Calculated properties

Within HSE06 hybrid DFT, a neutral S vacancy defect (3-fold site) in Sn2CaS4 [Ama2] (pure-element reservoirs, 28-atom supercell) is found to have a formation energy E_f of 1.16 eV.
Within DFT (PBEsol), a neutral Yb vacancy in Yb2RuH6 [Fm-3m] (36-atom cell, from the pure elements) is found to have a formation energy E_f of 7.35 eV.